Computed values

Calculations on LiPb2OsO6 (P21/c) with r²SCAN yield a formation enthalpy of -1.4 eV atom⁻¹. With r²SCAN, we obtain for Ca$_{2}$Pd$_{3}$Sn$_{4}$ (#64) an EFG tensor eigenvalue V$_{zz}$ for Ca of -1.67 ×10²¹ V/m², an electric field gradient asymmetry η at the calcium nucleus of 0.46, a size of the Ca NMR quadrupolar coupling C$_{Q}$ of 1.65 MHz and a highest-frequency Ca NQR line of 0.346 MHz. With r²SCAN+rVV10, we obtain for Te$_{8}$Ti$_{4}$V (#166) a V atomic magnetic moment μ(V) of 2.52 μB. With r²SCAN, we obtain for Al$_{4}$Au$_{3}$Ba$_{2}$Mg (#115) a barium 5d density of states at the Fermi energy per eV per barium atom of 0.75, a gold 5d density of states at the Fermi energy per eV per gold atom of 0.098 and an aluminum 3p density of states at the Fermi energy per eV per aluminum atom of 0.80.